Within PBEsol, tetragonal HfZrTiGeO₈ in I4̄ (remark: doubtful: the cell and its end members may not have kept one structure) is found to have an energy of mixing ΔE_mix (reference states: HfZrTi₂O₈ and HfZrGe₂O₈, both in space group I4̄) of -8.122 meV per atom.